LaCuHf2N4 (Cmcm) was studied in r2SCAN+D3(BJ)-ATM, where its theoretical width of the largest electronic gap close to E_F equals 0.410 eV and its theoretical E_LUMO − E_HOMO equals 0.410 eV.

PtAgHg3Cu3 (Pmmm) was studied in r2SCAN+SOC, where its DOS near E_F (about ±0.4 eV) equals 0.307 states/eV per atom.

Within r2SCAN meta-GGA, Br substituting for S in 1T-TiS2 (P-3m1) (1 in 18) is found to have a theoretical width of the largest electronic gap close to E_F of 0.369 eV and a theoretical E_LUMO − E_HOMO of 0.000 eV. In experiments on undoped TiS2 (P-3m1), the band gap is 0.2 eV (approximate, degenerate semiconductor).

Within DFT-LDA, the In2Ga3AsSb4(010) surface (Imm2, orthorhombic) (4.4 Å thick) (remark: doubtful: it includes the strain energy of another functional's geometry) is found to have a γ_surf of 0.54 J/m^2.

Within r2SCAN meta-GGA, Ba2HgAsBi (Cmc2_1, orthorhombic) is found to have a ΔH_f of -1.00 eV per atom.

A neutral Zr vacancy in ScZrP2 (R-3m, rhombohedral) (pure-element reservoirs, 52-atom supercell) was studied in DFT (PBEsol), where its defect formation enthalpy ΔH_f equals 4.31 eV.

A 2D sheet of TaMoReS6 was studied in r2SCAN meta-GGA, where its ionization potential equals 5.72 eV.

Within HSE06 hybrid DFT, the (101) surface of CaLa2Cu2O6 (I4/mmm) (11.1 Å film) is found to have a theoretical band gap E_g of 0.00 eV.

Within HSE06 hybrid DFT, Te-site Ge in stannite-type Cu2HgSnTe4 (1 of 16 replaced) is found to have a substitutional energy of 2.14 eV.

Within DFT (PBEsol), the V2WMo2(10-11) surface (R-3m, rhombohedral) (7.2 Å thick) is found to have a γ_surf of 3.53 J/m^2.

Within HSE06 hybrid DFT, the (101) surface of Fe4Rh5Cu (P4/mmm) (8.8 Å film) is found to have a theoretical band gap E_g of 0.00 eV.

Nb-site Ta in NbMo2CrN4 (P3m1, trigonal) (1 of 4 replaced) was studied in r2SCAN meta-GGA, where its DOS near E_F (about ±0.4 eV) equals 0.500 states/eV per atom.

Within r2SCAN+SOC, ScPdNiSi3 (C2/m, monoclinic) is found to have a DOS near E_F (about ±0.4 eV) of 0.368 states/eV per atom.

Hf3RhS6 (R-3) was studied in TM (remark: doubtful: it includes the strain energy of another functional's geometry), where its ΔH_f equals -1.44 eV per atom.

A neutral Cu vacancy in PtCuTe4 (P2/m, monoclinic) (pure-element reservoirs, 48-atom supercell) was studied in DFT (PBEsol), where its defect formation enthalpy ΔH_f equals 0.70 eV.

A neutral O vacancy (site 1 of 3) in Ca2CoTeO6 (P2_1/c, monoclinic) (pure-element reservoirs, 40-atom supercell) was studied in r2SCAN+rVV10, where its defect formation enthalpy ΔH_f equals 3.58 eV.